Simulation summary

Crystal, Case, Method, Remark, Result
OH-terminated α-quartz SiO2(0001) (9.7 geminal silanols/nm²), "etch step (*O)2Si(OH)2 + HI(g) → (*O)2SiI(OH) + H2O(g) (HI replacing OH), 1.44 nm² surface cell", r²SCAN+rVV10, not checked against measurements, "E_ads before reaction (negative = bound) -0.25 eV; net reaction energy including product desorption, relative to the separated reactants 0.74 eV; reaction energy from the separated reactants to the adsorbed products, before desorption 0.18 eV; product desorption energy 0.55 eV"
"Si(111), with one H on each top Si atom", "etch step (*Si)2SiF2 + HF(g) → (*Si)SiF3 + *SiH (HF breaking the Si-Si back bond; once the site has reacted with 1 HF), 1.15 nm² cell", RPBE//r²SCAN+rVV10, not checked against measurements, E_ads before reaction (negative = bound) -0.07 eV; energy of the product relative to the separated reactants -0.73 eV